First-principles data

According to PET-OMat-S (machine-learned potential), a neutral Ga vacancy (site 4 of 6) in In2Ga6AsSb7 (space group Cm) (48-atom cell, from the pure elements) has an E_form of 1.47 eV.